Simulation summary

* amorphous SiO2 with 4.1 OH per nm², C atom (in C6H20AlN3; bonded to 3 H and N; C-N 1.45 Å; one of 2 alike) of reacted Al(NMe2)3 (turned into C6H20AlN3 (with H2 from the slab, on O)), coverage 0.69 per nm²: PBEsol ΔSCF on r2SCAN+rVV10 geometries (remark: its lab check passed, but had no case like this; one small patch, and a learned potential made the glass; the surface is metastable, as it has a lower form; other products may be lower) BE(C 1s) relative to E_vac of the surface prior to adsorption (single-line experimental calibration) 291.04 eV